DFT results

formula & symmetry & case & theory & result \\
\hline
TiCr$_2$NbO$_8$ & C222, No. 21 & under 1.5 GPa & DFT (r2SCAN) & longest distance from O to its first shell of neighbours 2.003 Å; change in volume -0.777 % \\
SrCuO2 & Cmcm & +2% uniaxial strain along [010] & DFT (r2SCAN) & longest distance from O to its first shell of neighbours 1.962 Å; mean transverse strain -0.730 % \\
CO (carbon monoxide) & Pnma, No. 62 & under 0.5 GPa & HSE06+D3 & longest distance from O to its first shell of neighbours 1.131 Å; change in volume -10.18 % \\
YAP (yttrium monoaluminate) & - & +2% (100) biaxial strain & DFT (r2SCAN) & longest distance from O to its first shell of neighbours 1.937 Å; strain normal to the (100) plane -1.582 % \\
Ba$_2$Bi$_2$O$_5$ & P2$_1$/c, No. 14 & under 3 GPa & DFT (r2SCAN) & longest distance from O to its first shell of neighbours 2.257 Å; change in volume -5.464 % \\
PdO$_2$F$_2$ & P$\bar{1}$, No. 2 & - & r²SCAN+D3(BJ) & longest distance from O to its first shell of neighbours 1.293 Å \\
MgVO$_3$ & Cmcm, No. 63 & - & DFT (r2SCAN) & longest distance from O to its first shell of neighbours 2.040 Å \\
V$_2$O$_5$ (divanadium pentoxide) & Pbam, No. 55 & - & DFT (r2SCAN) & longest distance from O to its first shell of neighbours 1.792 Å \\
ScO2 & C2/m & -1.2% biaxial strain in the (001) plane & hybrid DFT (HSE06) & longest distance from O to its first shell of neighbours 2.145 Å; strain normal to the (001) plane 1.170 % \\
Te2SeSO8 & Cm, #8 & under uniaxial strain of -2.4% in the [100] direction & hybrid DFT (HSE06) & longest distance from O to its first shell of neighbours 2.026 Å; mean transverse strain 0.143 % \\
CaIn$_2$SiO$_6$ & Cc, No. 9 & -2.4% (001) biaxial strain & DFT (r2SCAN) & longest distance from O to its first shell of neighbours 2.510 Å; strain normal to the (001) plane 1.824 % \\
ordered Ti$_4$Sn$_{0.5}$Ge$_{0.5}$N$_2$O & Imm2, No. 44 & - & DFT (r2SCAN) & longest distance from O to its first shell of neighbours 2.250 Å \\